Computed values

## amorphous InGaZnO_x (In/Ga/Zn molar ratio 10/1/1), In atom (bonded to 5 O and 1 H; to 6 O without the defect; 2.12 Å from the defect) at an O vacancy holding one H (charge +1; as H on metal; the missing O was bonded to 3 In; nearest metals In at 2.1 Å, In at 2.2 Å, In at 2.3 Å, In at 3.5 Å and In at 3.8 Å)
r2SCAN meta-GGA results
remark: such values missed their lab check, which had only other elements; a learned potential made the glass
C_Q(¹¹⁵In): -85 MHz
asymmetry ηQ of the quadrupole coupling tensor: 0.45